Simulation summary

amorphous Hf0.5Zr0.5O2 film on amorphous SiO2, Si atom (bonded to 1 H at 1.43 Å and 3 O at 1.60 to 1.64 Å; bonded to the added H; 3.0 Å into the amorphous SiO2 from the interface) at interstitial H (charge -1; 2.5 Å into the amorphous SiO2 from the interface) in a stack by PBEsol ΔSCF on HSE06 geometries (remark: atoms' shifts narrowly missed their lab check; one small model of the interface; the frozen core made Si's shifts 12% too large in test molecules) => screening part of the defect-induced Si 2p core-level shift (same atom, with vs. without the defect) 0.08 eV
gaseous SiF3(Me-amd), name: (N,N'-dimethylacetamidinato)trifluorosilane by G0W0@ωB97X-D3(BJ)//ωB97X-D3(BJ) => negative of the energy of occupied level 19 relative to vacuum, counted from the highest, degenerate levels grouped 18.0 eV, negative of the energy of occupied level 20 relative to vacuum, counted from the highest, degenerate levels grouped 19.4 eV
CdTe, Ru_Cd, net spin 4 μB at charge 0 and 3 μB at charge -1 by DD-r2SCAN (remark: such values missed their lab check) => Eem^vert (e⁻ capture, initial q = 0) 0.38 eV, vertical photoionisation energy for electron release from charge state -1 0.65 eV, vertical emission energy for radiative hole capture at charge state -1 1.15 eV, vertical excitation energy from the VBM to the defect level, initial charge state 0 1.42 eV
a-In-Zn-O (cation ratio In:Zn = 1:1), O atom (bonded to 3 In and 1 Zn; 3.50 Å from the defect) at an O vacancy with one H 4.1 Å away (charge -1; as H on metal; the missing O was bonded to 2 In and 2 Zn; the metals nearest to the vacant site are Zn at 1.6 Å, In at 1.8 Å, In at 2.5 Å, In at 3.1 Å and Zn at 3.3 Å) by DFT-r2SCAN (remark: such values missed their lab check; a learned potential made the glass; metals trap two of the electrons, and in HSE06 such forms are almost never as stable as charge +1) => ¹⁷O NMR quadrupolar coupling parameter C_Q -1.74 MHz, EFG asymmetry parameter η 0.76
4H-SiC in P63mc, #186, Ta_i, 4H polytype, charge +2, spin 1/2, about Cs symmetry, nucleus: Ta with 6 C at 2.03 to 2.50 Å and 5 Si at 2.26 to 2.51 Å, part of the defect and with the most spin by DFT-HSE06 => Voronoi spin population of the atom 0.388 electrons, s-orbital spin population in the atom's PAW sphere 0.061 electrons, d-projected spin magnetization within the atom's PAW sphere 0.399 electrons, f-electron spin density integrated over the atomic PAW sphere 0.002 electrons
gas-phase dissociative electron attachment e⁻ + Cu(acac)(C2Me2) → Cu(acac)⁻ + MeC≡CMe, C2Me2: 2-butyne, acac: acetylacetonato by PBE0-D3(BJ)//ωB97X-D3(BJ) (remark: not checked against measurements) => thermodynamic threshold (T = 0 K) 1.28 eV
Hf-substituted Ruddlesden-Popper Sr4Ti3O10 (2 Hf on Ti sites per 2 f.u.), lowest arrangement found, stress-free, space group P21/c, the ideal Ruddlesden-Popper cell's axes a ≤ b, single domain at 0 K and fixed strain by DFT (LDA) (remark: the same calculation in r2SCAN+rVV10 missed its lab check; the Ruddlesden-Popper cell can't hold tilts that may lower it; functionals disagree over twofold along one direction) => lowest principal value of the static dielectric constant κ 25.6, principal static dielectric constant ε2 (ε1 ≤ ε2 ≤ ε3) 146, static dielectric constant εs (largest principal component) 153
amorphous InGaZnO4 with 6.9 OH groups per square nanometer, reaction O-WCl4* + H2O → O-WCl3(OH)* + HCl (co-reactant's ligand exchange; following O-H* + WCl5 → O-WCl4* + HCl; the grafted W is bonded to one O and one OH of the surface), 1.16 nm² cell by RPBE//r2SCAN+rVV10 (remark: not checked against measurements; charge probably enters the slab's conduction band, so it's sensitive to the k-mesh and method; one patch of a glass that a learned potential made; other bonds change too; the reference surface relaxed to a lower form; the starting fragment isn't quite the equation's) => ΔE_rxn from the separated reactants to the separated products -0.48 eV
cubic Co in Fm-3m, #225, S_i migration, ferromagnetic by PBEsol on rescaled RPBE geometries (remark: not checked against measurements) => classical energy barrier to three-dimensional migration (no ZPE) 1.41 eV, ZPE-corrected 3D migration barrier (ZPE from RPBE) 1.39 eV
hexagonal MoP in P-6m2, #187, unsupported 1.12-nm-thick nanosheet with (10-10) faces, made, 8 atomic layers, unlike faces with the top one P-terminated, with 9.7 O atoms/nm² adsorbed in an ordered layer on the top face, 300 K, current along [0001] by DFT-r2SCAN (remark: not checked against measurements) => ballistic conductance per unit width for a Fermi level shift of -0.2 eV 7.47 G₀/nm, ballistic conductance per unit width for a Fermi level shift of -0.1 eV 6.92 G₀/nm, ballistic conductance per unit width for a Fermi level shift of +0.1 eV 6.74 G₀/nm, ballistic conductance per unit width for a Fermi level shift of +0.2 eV 6.59 G₀/nm
the gas-phase protolysis GeH2F2 + HF → GeHF3 + H2 by ωB97X-D3(BJ) => first reactant's reacting Ge–H bond length 1.53 Å, Ge–H Mayer bond order in the first reactant (reacting bond) 0.93, Ge Hirshfeld charge (first reactant) 0.55 e, length of the reacting H–F bond in the second reactant 0.93 Å, BO_Mayer(H–F) of the reacting bond in reactant 2 0.97
cubic InP in F-43m, #216, Be on In's site at the P core of the perfect 60° dislocation, Burgers vector 1/2⟨110⟩, line along ⟨110⟩, glide plane (111), core structure: glide set, with a 5/7 ring and a single period, one defect per 16.7 Å of line by HSE06 on r2SCAN geometries (remark: the same calculation in r2SCAN missed its lab check in Si; includes the potential of a charged line, which depends on the cell) => dislocation binding energy for a Fermi level 0.81 eV above the valence band maximum, positive if attractive 0.77 eV, dislocation binding energy for a Fermi level 1.2 eV above the valence band maximum, positive if attractive 0.24 eV